Calculated properties

r²SCAN gives an As-for-P substitution in Pd₅ZnP [P4/mmm] (1-in-4 replacement) an a of 3.908 angstrom, a c-axis length of 6.825 angstrom, an average distance from the dopant site to its 8 nearest neighbors of 2.465 angstrom and a ΔV_atom/V_atom of 1.129 %.
r²SCAN predicts that VRh2Ga [P4/mmm] has an a of 2.806 angstrom and a c-axis length of 6.841 angstrom.
r²SCAN gives a C-for-B substitution in Y₂Ir₄RhB₄ [Fmmm] (dopant: C, 25%) an a of 5.454 angstrom, a cell length b of 9.782 angstrom, a c-axis length of 11.21 angstrom, an average distance from the dopant site to its 5 nearest neighbors of 2.135 angstrom and a ΔV_atom/V_atom of -0.822 %.
r²SCAN gives MgTiRh₄Zn₂ [P4/mmm] an a of 4.271 angstrom and a c-axis length of 6.077 angstrom.
r²SCAN predicts that a Se-for-O substitution (next to 4 In) in In₃AlO₆ [P-6m2] (1-in-18 replacement) has an a of 3.330 angstrom, a c-axis length of 13.56 angstrom, an average distance from the dopant site to its 4 nearest neighbors of 2.715 angstrom and a ΔV_atom/V_atom of 6.724 %.
r²SCAN gives a Zr-for-Ti substitution in TiCo₂Al [P4/mmm] (1-in-8 replacement) an a of 4.123 angstrom, a c-axis length of 2.935 angstrom, an average distance from the dopant site to its 8 nearest neighbors of 2.583 angstrom and a ΔV_atom/V_atom of 1.680 %.
r²SCAN gives a Ti-for-Hf substitution in ScHfN₂ [P4/mmm] (1-in-8 replacement) an a of 3.178 angstrom, a c-axis length of 4.476 angstrom, an average distance from the dopant site to its 6 nearest neighbors of 2.242 angstrom and a ΔV_atom/V_atom of -1.003 %.
r²SCAN predicts that Mg₂Y [I4₁/amd] has an a of 4.784 angstrom and a c-axis length of 27.53 angstrom.
GGA-PBEsol predicts that a Ga-for-Zn substitution in CePd₂Zn₃ [P6/mmm] (1-in-18 replacement) has an a of 5.225 angstrom, a c-axis length of 4.321 angstrom, an average distance from the dopant site to its 8 nearest neighbors of 2.635 angstrom and a ΔV_atom/V_atom of 0.045 %.
r²SCAN predicts that Hf₅C₄N [I4/m] has an a of 7.306 angstrom, a c-axis length of 4.616 angstrom, a calculated density of 12.87 g/cm³, an average nearest-neighbor distance ⟨dNN⟩ of 2.301 angstrom and a smallest interatomic separation of 2.299 angstrom.
r²SCAN predicts that a Ti-for-Ta substitution in TaRhAl₂ [P4/mmm] (1-in-8 replacement) has an a of 2.920 angstrom, a c-axis length of 6.949 angstrom, an average distance from the dopant site to its 12 nearest neighbors of 2.869 angstrom and a ΔV_atom/V_atom of -0.152 %.
r²SCAN gives Co substituting for Cu in La2CuO4 [Cmce] (1 in 4) an a of 5.348 angstrom, a cell length b of 13.03 angstrom, a c-axis length of 5.491 angstrom, an average distance from the dopant site to its 4 nearest neighbors of 1.938 angstrom and a ΔV_atom/V_atom of 0.363 %.
r²SCAN predicts that SrMg2PtIn [I4mm] has an a of 4.422 angstrom and a c-axis length of 12.66 angstrom.
r2SCAN+rVV10 gives VInSbF₆ [P3] an a of 5.842 angstrom and a c-axis length of 4.901 angstrom.
HSE predicts that a W-for-Te substitution (4-fold site) in Ga₂Te₅ [I4/m] (1-in-20 replacement) has an a of 8.097 angstrom, a c-axis length of 6.916 angstrom, an average distance from the dopant site to its 4 nearest neighbors of 2.818 angstrom and a ΔV_atom/V_atom of -0.684 %.
GGA-PBEsol predicts that NbFe₃Ga₂ [P-3m1] has an a of 4.110 angstrom, a c-axis length of 10.03 angstrom, a calculated density of 9.052 g/cm³, an average nearest-neighbor distance ⟨dNN⟩ of 2.480 angstrom and a smallest interatomic separation of 2.460 angstrom.
r²SCAN predicts that a Fe-for-Ru substitution in RuB [Immm] (dopant: Fe, 6.25%) has an a of 2.905 angstrom, a cell length b of 4.915 angstrom, a c-axis length of 5.684 angstrom, an average distance from the dopant site to its 6 nearest neighbors of 2.125 angstrom and a ΔV_atom/V_atom of -1.092 %.
r²SCAN gives La₄Te₃S [R-3m] an a of 4.442 angstrom, a c-axis length of 44.84 angstrom, a calculated density of 6.310 g/cm³, an average nearest-neighbor distance ⟨dNN⟩ of 3.130 angstrom and a smallest interatomic separation of 2.976 angstrom.
r²SCAN gives an As-for-Sn substitution in Zr₅Sn₃Si [P6₃/mcm] (1-in-12 replacement) an a of 8.643 angstrom, a c-axis length of 5.855 angstrom, an average distance from the dopant site to its 13 nearest neighbors of 3.171 angstrom and a ΔV_atom/V_atom of -1.122 %.
r²SCAN gives a Te-for-Ta substitution in baddeleyite-type TaNO (dopant: Te, 25%) an a of 5.047 angstrom, a cell length b of 5.073 angstrom, a c-axis length of 5.239 angstrom, an average distance from the dopant site to its 7 nearest neighbors of 2.148 angstrom and a ΔV_atom/V_atom of 3.426 %.
r²SCAN predicts that a Ni-for-vanadium substitution (site 1 of 2) in MnV₂ZrO₆ [R3] (1-in-8 replacement) has an a of 5.204 angstrom, a c-axis length of 13.92 angstrom, an average distance from the dopant site to its 6 nearest neighbors of 2.073 angstrom and a ΔV_atom/V_atom of -0.653 %.
r²SCAN gives Pt2Pd9Cu [P4/mmm] an a of 3.894 angstrom and a c-axis length of 11.64 angstrom.
r²SCAN gives Ca₂FeWO₆ [R3] an a of 5.527 angstrom and a c-axis length of 13.24 angstrom.
r²SCAN gives a Co-for-Ir substitution in NbIr₃ [Pm-3m] (dopant: Co, 8.33%) an a of 3.880 angstrom, an average distance from the dopant site to its 12 nearest neighbors of 2.715 angstrom and a ΔV_atom/V_atom of -1.459 %.
HSE gives a S-for-F substitution (site 2 of 5) in K₂HTiF₇ [P2₁/m] (1-in-28 replacement) an a of 6.238 angstrom, a cell length b of 6.045 angstrom, a c-axis length of 9.607 angstrom, a mean separation between the doped site and its nearest neighbour (NN) of 1.924 angstrom and a ΔV_atom/V_atom of 4.950 %.
r²SCAN predicts that an Al-for-Ge substitution in GeSi₄ [I4₁/amd] (1-in-10 replacement) has an a of 3.880 angstrom, a c-axis length of 27.42 angstrom, an average distance from the dopant site to its 4 nearest neighbors of 2.421 angstrom and a ΔV_atom/V_atom of 0.339 %.
r²SCAN gives Ru substituting for Ir in SrIr2Ge2 [I4/mmm] (1 in 10) an a of 4.211 angstrom, a c-axis length of 10.75 angstrom, an average distance from the dopant site to its 4 nearest neighbors of 2.428 angstrom and a ΔV_atom/V_atom of 0.092 %.
r²SCAN predicts that a Ga-for-Zn substitution in LaIrZn [P31m] (1-in-9 replacement) has an a of 7.310 angstrom, a c-axis length of 4.059 angstrom, an average distance from the dopant site to its 12 nearest neighbors of 3.053 angstrom and a ΔV_atom/V_atom of 0.192 %.
r²SCAN predicts that an Al-for-Cd substitution in CdHgSeTe [P-4m2] (1-in-8 replacement) has an a of 4.507 angstrom, a c-axis length of 12.66 angstrom, an average distance from the dopant site to its 4 nearest neighbors of 2.549 angstrom and a ΔV_atom/V_atom of -0.201 %.
r²SCAN gives a Pb-for-Zn substitution in Cu₂ZnSnS₄ [I-4] (1-in-4 replacement) an a of 5.467 angstrom, a c-axis length of 11.04 angstrom, an average distance from the dopant site to its 4 nearest neighbors of 2.753 angstrom and a ΔV_atom/V_atom of 3.987 %.
HSE predicts that a Sb-for-P substitution (next to 3 Al and 1 In) in InAl₃P₂As₂ [Cm] (1-in-8 replacement) has an a of 13.40 angstrom, a cell length b of 4.048 angstrom, a c-axis length of 7.009 angstrom, an average distance from the dopant site to its 4 nearest neighbors of 2.644 angstrom and a ΔV_atom/V_atom of 2.194 %.
r²SCAN predicts that HfZrO [P3m1] has an a of 3.233 angstrom, a c-axis length of 5.174 angstrom, a calculated density of 10.13 g/cm³, an average nearest-neighbor distance ⟨dNN⟩ of 2.302 angstrom and a smallest interatomic separation of 2.283 angstrom.